{"formula": "FeSnSe2", "sg": "P2_1/m, monoclinic", "xc": "PBE", "volume magnetization μ_0M [T]": 0.00, "unsigned degree of spin polarisation at E_F [%]": 0.0}
{"formula": "AgVF7", "sg": "P2_1, monoclinic", "xc": "r²SCAN+U", "volume magnetization μ_0M [T]": 0.00, "lowest energy among non-FM spin configurations, referenced to FM [meV per magnetic atom]": -93}
{"formula": "Sr2CrTaO6", "sg": "Fm-3m", "xc": "r²SCAN+U", "volume magnetization μ_0M [T]": 0.00}
{"formula": "Cs2AgFeCl6", "sg": "Fm-3m", "xc": "r²SCAN+U", "volume magnetization μ_0M [T]": 0.00, "lowest energy among non-FM spin configurations, referenced to FM [meV per magnetic atom]": -39.3}
{"formula": "Sr2TiReO6", "sg": "Fm-3m, cubic", "xc": "r2SCAN", "volume magnetization μ_0M [T]": 0.00, "unsigned degree of spin polarisation at E_F [%]": 0.0}
{"formula": "Cs2RbCoF6", "sg": "Fm-3m, cubic", "xc": "r²SCAN+U", "volume magnetization μ_0M [T]": 0.00, "lowest energy among non-FM spin configurations, referenced to FM [meV per magnetic atom]": -1}
{"formula": "Rb2LiCoF6", "sg": "R-3m", "xc": "r²SCAN+U", "remark": "the magnetic order is undecided", "volume magnetization μ_0M [T]": 0.00, "lowest energy among non-FM spin configurations, referenced to FM [meV per magnetic atom]": 0.0}
{"formula": "cesium cobalt trichloride", "sg": "P6_3/mmc, hexagonal", "xc": "r²SCAN+rVV10", "remark": "the magnetic order is undecided", "volume magnetization μ_0M [T]": 0.00}
{"formula": "KCoH3", "sg": "Pm-3m, cubic", "xc": "r2SCAN", "volume magnetization μ_0M [T]": 0.24, "lowest energy among non-FM spin configurations, referenced to FM [meV per magnetic atom]": 144}
{"formula": "Na2WTcO6", "sg": "P2_1/m, monoclinic", "xc": "r2SCAN", "volume magnetization μ_0M [T]": 0.00}
{"formula": "Cs2MgPdBr6", "sg": "Fm-3m", "xc": "r2SCAN", "volume magnetization μ_0M [T]": 0.00}
{"formula": "Na4NiO4", "sg": "P-1, triclinic", "xc": "r2SCAN", "volume magnetization μ_0M [T]": 0.00, "lowest energy among non-FM spin configurations, referenced to FM [meV per magnetic atom]": -11}
{"formula": "cubic double perovskite barium yttrium ruthenate", "xc": "HSE06", "volume magnetization μ_0M [T]": 0.00}
{"formula": "Fr2RbCoF6", "sg": "Fm-3m, cubic", "xc": "r²SCAN+U", "remark": "the magnetic order is undecided", "volume magnetization μ_0M [T]": 0.23}
{"formula": "Cs2KOsO6", "sg": "Fmm2, orthorhombic", "xc": "r2SCAN", "volume magnetization μ_0M [T]": 0.00}
{"formula": "vanadium(III) oxybromide", "sg": "Pmmn, orthorhombic", "xc": "PBE", "volume magnetization μ_0M [T]": 0.38, "unsigned degree of spin polarisation at E_F [%]": 100, "lowest energy among non-FM spin configurations, referenced to FM [meV per magnetic atom]": 0.0}
{"formula": "Cs3CoF6", "sg": "C2/m, monoclinic", "xc": "r²SCAN+U", "remark": "the magnetic order is undecided", "volume magnetization μ_0M [T]": 0.22, "lowest energy among non-FM spin configurations, referenced to FM [meV per magnetic atom]": 0.0}
{"formula": "Cs2AgFeBr6", "sg": "Fm-3m", "xc": "r²SCAN+rVV10", "volume magnetization μ_0M [T]": 0.00}
{"formula": "BaSrTiTcO6", "sg": "F-43m, cubic", "xc": "r2SCAN", "volume magnetization μ_0M [T]": 0.00, "lowest energy among non-FM spin configurations, referenced to FM [meV per magnetic atom]": -115.2}
{"formula": "rubidium hexafluorocobaltate(III)", "sg": "P2_1/c, monoclinic", "xc": "r²SCAN+U", "remark": "the magnetic order is undecided", "volume magnetization μ_0M [T]": 0.00, "lowest energy among non-FM spin configurations, referenced to FM [meV per magnetic atom]": 0.0}
{"formula": "Rb2AgFeCl6", "sg": "I4/mmm, tetragonal", "xc": "r²SCAN+U+rVV10", "volume magnetization μ_0M [T]": 0.00}
{"formula": "Mn2Fe3Ti3O12", "sg": "P1", "xc": "r²SCAN+U", "volume magnetization μ_0M [T]": 0.00, "lowest energy among non-FM spin configurations, referenced to FM [meV per magnetic atom]": -79}
{"formula": "vanadium(III) fluoride", "sg": "Fd-3m, cubic", "xc": "r2SCAN", "volume magnetization μ_0M [T]": 0.34, "lowest energy among non-FM spin configurations, referenced to FM [meV per magnetic atom]": 19}
{"formula": "GdAlWO6", "sg": "Pc, monoclinic", "xc": "r²SCAN+U", "remark": "the magnetic order is undecided", "volume magnetization μ_0M [T]": 0.78, "lowest energy among non-FM spin configurations, referenced to FM [meV per magnetic atom]": 0.0}
{"formula": "Cs3W2F9", "sg": "R3m, rhombohedral", "xc": "r²SCAN+U", "volume magnetization μ_0M [T]": 0.00, "lowest energy among non-FM spin configurations, referenced to FM [meV per magnetic atom]": -255}
{"formula": "Ag2Ni2TiO5", "sg": "Pm, monoclinic", "xc": "r²SCAN+U", "volume magnetization μ_0M [T]": 0.00, "lowest energy among non-FM spin configurations, referenced to FM [meV per magnetic atom]": -12}
{"formula": "Na2MoSiF6", "sg": "Fm-3m, cubic", "xc": "r²SCAN+U", "volume magnetization μ_0M [T]": 0.00}
{"formula": "Rb2AgCuF6", "sg": "Fm-3m, cubic", "xc": "r2SCAN", "volume magnetization μ_0M [T]": 0.00}
{"formula": "CsNi2F6", "sg": "Fd-3m, cubic", "xc": "r²SCAN+U", "volume magnetization μ_0M [T]": 0.27, "unsigned degree of spin polarisation at E_F [%]": 100, "lowest energy among non-FM spin configurations, referenced to FM [meV per magnetic atom]": 28}
{"formula": "CaFe2Si2", "sg": "I4/mmm, tetragonal", "xc": "r2SCAN", "remark": "the magnetic order is undecided", "volume magnetization μ_0M [T]": 0.60, "unsigned degree of spin polarisation at E_F [%]": 58}
{"formula": "Cr2OsO6", "sg": "P4_2/mnm, tetragonal", "xc": "r²SCAN+U", "volume magnetization μ_0M [T]": 0.00, "lowest energy among non-FM spin configurations, referenced to FM [meV per magnetic atom]": -19.1}
{"formula": "B-phase vanadium dioxide", "xc": "r2SCAN", "volume magnetization μ_0M [T]": 0.34}